Simulation summary

Task: estimate the DFT-r2SCAN result for Zn3CoSe4 (I-42m).
Answer: calculated density 5.28 g cm⁻³, energy relative to competing phases 9 meV per atom and E_coh per atom 3.11 eV atom⁻¹